First-principles data

When BaIn2Ga (space group Amm2) is calculated with r2SCAN, the width of hyperbolic range is 0.00 eV and the mean interband ε2 from 800 to 2500 nm is 42.

When Mg₅Pd₆Si (space group Cmmm) is calculated with r2SCAN, the width of hyperbolic range is 0.00 eV and the mean interband ε2 from 800 to 2500 nm is 22.

We ran r2SCAN on CaYCu₄ (space group Immm) and found that its width of hyperbolic range is 0.00 eV and its mean interband ε2 from 800 to 2500 nm is 34.

We ran r2SCAN on Y₂MgRh₄Si₃ (space group P-4m2) and found that its width of hyperbolic range is 0.00 eV and its mean interband ε2 from 800 to 2500 nm is 36.

We ran r2SCAN on Mg₂Pt₃Ga (space group R-3m) and found that its width of hyperbolic range is 0.00 eV and its mean interband ε2 from 800 to 2500 nm is 33.

When Y-124 (Ba₂YCu₄O₈) is calculated with r2SCAN, the width of hyperbolic range is 0.51 eV and the mean interband ε2 from 800 to 2500 nm is 4.8.

When La2YPt2AgIn3 (space group Amm2) is calculated with r2SCAN, the width of hyperbolic range is 0.00 eV and the mean interband ε2 from 800 to 2500 nm is 31.

When Sc₂Zn₃In₃ (space group Pm) is calculated with r2SCAN, the width of hyperbolic range is 0.00 eV and the mean interband ε2 from 800 to 2500 nm is 38.

We ran r2SCAN on LiYPb₂ (space group P4/mmm) and found that its width of hyperbolic range is 0.00 eV and its mean interband ε2 from 800 to 2500 nm is 40.

When Pt₆AuIn (space group P4/mmm) is calculated with r2SCAN, the width of hyperbolic range is 0.00 eV and the mean interband ε2 from 800 to 2500 nm is 48.

When ordered AgIn₀.₅Ga₀.₅ (space group R-3m) is calculated with r2SCAN, the width of hyperbolic range is 0.00 eV and the mean interband ε2 from 800 to 2500 nm is 29.

We ran r2SCAN on Mg₆ZnGa₅ (space group Cmmm) and found that its width of hyperbolic range is 0.00 eV and its mean interband ε2 from 800 to 2500 nm is 28.

When Ca₂CuAg (space group P4/mmm) is calculated with r2SCAN, the width of hyperbolic range is 0.00 eV and the mean interband ε2 from 800 to 2500 nm is 4.8.

We ran r2SCAN on MoCo8 (space group I4/mmm) and found that its width of hyperbolic range is 0.00 eV and its mean interband ε2 from 800 to 2500 nm is 51.

We ran r2SCAN on Y₅Sc₃S₈ (space group R-3m) and found that its width of hyperbolic range is 0.00 eV and its mean interband ε2 from 800 to 2500 nm is 3.5.

We ran r2SCAN on Sc2IO6 (space group P42/mnm) and found that its width of hyperbolic range is 0.24 eV and its mean interband ε2 from 800 to 2500 nm is 0.05.